First-principles data

Formula	Symmetry	Case	Theory	Remark	Result
clean m-ZrO2(-111)	-	etch step *OH + *OH → *O + H2O(g) (H2O forming from OH and a neighbouring OH; once the site has reacted with 2 HCl), A = 1.33 nm² per surface cell	rev-vdW-DF2//r2SCAN+rVV10	not checked against measurements; a better way to the gas may need less	desorption energy (E_des) of the gas-phase product 1.84 eV
charge-compensated Tm-doped tetragonal Hf0.5Zr0.5O2 (P42/nmc) with Tm on 6.25% of cation sites and vacancies on 1.56% of O sites	-	fully relaxed, single Hf15Zr15Tm2O63 SQS	DFT (LDA)	the same calculation in r2SCAN+rVV10 missed its lab check	one third of the trace of the static dielectric tensor at fixed strain 38.6; lowest eigenvalue of the clamped static dielectric tensor 22.5; intermediate principal static dielectric constant (strain-clamped) 44.1; largest principal low-frequency dielectric constant, clamped (fixed strain) 49.1
TaC	Fm-3m	K migration by the vacancy mechanism, on Ta's site, paired with a vacancy of Ta	RPBE on r2SCAN geometries	not checked against measurements	solute–vacancy binding energy (positive = attractive) -0.13 eV
HfZrO4	Pc	Y dopant on a Zr site, polar orthorhombic phase, Hf and Zr in alternate (001) planes, charge 0, spin 1/2, about C1 symmetry, nucleus: Hf with 7 O at 2.09 to 2.24 Å, 2.11 Å from the atom with the most spin	r2SCAN on HSE06 geometries	a lower, rearranged state exists; the isotropic part lacks core polarization	A_iso(¹⁷⁷Hf) -18.0 MHz; axial part (A∥ − A_iso)/2 of the ¹⁷⁷Hf hyperfine tensor -0.54 MHz
clean m-HfO2(001)	-	surface Hf atom (bonded to 4 O, and to 3 F of the adsorbate; 0.8 Å below the adsorbate-free surface's top heavy atom) beside reacted MoF6 (split into F4Mo (on Hf and O) and 2 × F (on Hf)), θ = 0.95 nm⁻²	HSE06 ΔSCF on r2SCAN+rVV10 geometries	its lab check passed, but had no case like this; the surface is metastable, as it has a lower form; other products may be lower; less sure for a transition metal in a compound	Hf 4f7/2 core-level shift with respect to the substrate line 0.32 eV
reaction N2H4* → 2 NH2* on Ru(0001) precovered with 1.9 chd per nm²	-	1.59 nm² cell, chd: 1,3-cyclohexadiene	harmonic transition-state theory on rev-vdW-DF2	this method missed its lab check on clean surfaces' barriers	decadic logarithm of the forward rate coefficient in s⁻¹ at 200 °C 11.1; decadic logarithm of the forward rate coefficient in s⁻¹ at 300 °C 11.4; decadic logarithm of the forward rate coefficient in s⁻¹ at 400 °C 11.7; log10 of the backward rate constant in site⁻¹ s⁻¹ at 300 °C and unit coverages -6.4
oxygen adatom on (CH3)3CN-precovered molybdenum (321) (3.0 × 10¹⁴ (CH3)3CN per cm²)	-	lateral cell area: 1.67 nm²	rev-vdW-DF2	the layer has a lower arrangement that the search missed; the search may have missed a lower arrangement of the layer	Bader charge on the adsorbate (net) -1.09 e; work function shift upon adsorption -0.05 eV; highest unscaled harmonic adsorbate frequency ω_max 521 cm-1
reaction Rh(EtCp)(cod)* → Rh(cyclo[CCH2CH2CHCHCH2CH2CH])(EtCp)* + H* on Rh(100)	-	cod: 1,5-cyclooctadiene	optB88-vdW//rev-vdW-DF2	the same calculation in rev-vdW-DF2 missed its lab check; the path may rise further; only an estimate, as no saddle converged; further bonds break past the saddle	transition-state energy relative to the gas-phase reactant -1.87 eV
free sheet of graphene	-	one impact of a neutral 25 eV F atom, incidence ⊥ surface, two top-layer C atoms 1.10 and 1.11 Å off the incident axis, slab T = 0 K, depth from the top host atom (+ below, − above)	r2SCAN molecular dynamics	one trajectory, not a mean	ΔPE at 145.5 fs 9.10 eV
Si(110):H with one H on every atop site	-	those unreacted Si-H bonds that were held in place (11 per cell) around the step Si-H* + HfCl4 → Si-HfCl3* + HCl, A_cell = 1.3 nm²	finite-field PBEsol	not checked against measurements; each bond is taken as a local mode	pre-reaction IR intensity summed over their stretching modes, with the field perpendicular to the surface 86 km/mol
bare GaN(10-10)	-	ordered monolayer of the phosphonic acid C12H24F3O3P (R-PO(OH)2 → RPO3H* + H*, R = 12,12,12-trifluorododecyl, H* on a surface anion), 4.06 molecules per nm², 2 per cell	rev-vdW-DF2	protons moved, so the layer isn't quite the equation's product	n(gauche) for the tail bonds 0 per cell; average number of bonds anchoring the adsorbate to the surface 1.5 per molecule; mean bond length between adsorbate O and surface Ga 1.86 Å
3C-SiC	F-43m	Cu on Si's site, 3C polytype, charge -1, spin 1, about C3v symmetry	DFT-HSE06	-	sum of C atomic spin populations 1.29 electrons; sum of Cu atomic spin populations 0.59 electrons; sum of Si atomic spin populations 0.11 electrons